First-principles data

compound & space group & system & method & result \\
\hline
Ba5TbTe3 & I4/mmm & - & DFT (r2SCAN) & formation energy -1.38 eV per atom \\
ordered K$_{0.5}$Li$_{0.5}$O & Cmme & - & DFT (r2SCAN) & formation energy -1.34 eV per atom \\
V11As12 & R-3 & - & DFT (r2SCAN) & volume 16.7 Å³ per atom \\
Mg$_{2}$Rh$_{2}$O$_{5}$ & P1 & nonmagnetic calculation & r2SCAN+U & density 6.13 g/cm³ \\
Li2Zn4Co2Mn3TiO16 & P21 & - & r2SCAN+U & formation energy -1.97 eV per atom \\
BaBe2P2 & I4/mmm & - & hybrid DFT (HSE06) & calculated least direct gap 0.93 eV \\
Na$_{5}$MnOF$_{5}$ & R3m & - & r2SCAN+U & largest atomic moment 3.98 μB; magnetisation 0.00 T; lead of parallel spins over the best other order -128 meV per magnetic atom \\
LaFe$_{2}$Ge$_{2}$ & I4/mmm & double counting: fixed, bands: pbesol, kelvin: 600 & PBEsol+DMFT at 600 K with a fixed double counting & magnetic ions' share of the states at the poorer edge of the gap by DMFT, taken as 0 if there is no gap or a wide band sets it 0.00 % \\